Computed values

r2SCAN predicts that Fe4 Ge1 Si3 Y2 (Amm2, orthorhombic) has a longitudinal speed of sound in a polycrystal of 6.531 km/s, a transverse speed of sound in a polycrystal of 3.778 km/s and an elastic Debye temperature of 506.4 K.
PBEsol predicts that InGa2Zn (R-3m) has a density of states within about 0.2 eV of the Fermi level of 0.360 states/eV per atom, a mean Fermi velocity of 13.32 10⁵ m/s, a shear modulus (Hill average) of 13.41 GPa, a Young's modulus (Hill average) of 37.25 GPa, an elastic constant C11 of 67.07 GPa and an elastic constant C12 of 44.11 GPa.
PBEsol predicts that Ag2 Al1 Ca3 (Cmmm, orthorhombic) has a density of states within about 0.2 eV of the Fermi level of 0.593 states/eV per atom, a Drude plasma energy (mean over directions) of 4.450 eV and a resistivity times mean free path, ρλ (mean over directions) of 15.89 10⁻¹⁶ Ω m².
SOGGA predicts that Cr1 Ga1 Mn2 (Fm-3m, cubic) (biaxially strained by +1.2% in the (001) plane) (remark: doubtful) has a net magnetic moment of 0.26 μB/atom.
rVV10 predicts that S1 Se3 Ti1 Zr1 (P3m1, trigonal) has an elastic constant C33 of 41.07 GPa, an elastic constant C44 of 3.08 GPa and a Poisson's ratio (Hill average) of 0.344.
r²SCAN+D3(BJ)-ATM gives VTa4MoC6 (P-3m1) a volume of 10.6 Å³/atom.
rev-vdW-DF2 gives Hf1 Pt2 S6 (R-3, rhombohedral) a bulk modulus of 40 GPa.
r2SCAN predicts that Cd2 In1 Na1 S1 Se3 (Cm, monoclinic) has a formation energy of -0.89 eV/atom.
PBEsol predicts that Cd3 Mg1 Se1 Te3 (R3m, rhombohedral) (shear strain of +3.6% between the [11-20] and [0001] directions) (remark: without LO-TO splitting) has a highest zone-center phonon frequency of 249 cm-1.
optB88-vdW gives Pt1 Ti1 W2 (Ama2, orthorhombic) a density of states within about 0.2 eV of the Fermi level of 0.951 states/eV per atom.
r2SCAN gives C2 Nb3 (R3m, rhombohedral) a phonon-limited resistivity at 300 K of 31.9 μΩ cm.
PBEsol predicts that Ba1 Sn2 Te3 (C2/c, monoclinic) has a mean electron effective mass of 0.30 m_e.